Calculated properties

With HSE06 on r2SCAN geometries, we obtain for an O atom (bonded to 1 Ga and 2 Zn at 1.79 to 1.92 Å) in a-InGaZnO₄ at a low density of 4.75 g/cm³ (defect-free, melt-quenched sample 4) (remark: such values missed their lab check; a learned potential made the glass) a ¹⁷O quadrupolar coupling constant C_Q of -4.95 MHz.